First-principles data

Compound	System	Method	Ground-state q_Bader(Mg) [e]
4H-SiC	F_{i}-Mg_{Si}, 4H polytype, charge -1, on the Si site with 4 C at 1.88 to 1.89 Å, atom: Mg with 1 F at 1.77 Å, 4 C at 2.02 to 2.32 Å and 3 Si at 2.57 to 2.59 Å, part of the defect	DFT-r2SCAN	1.58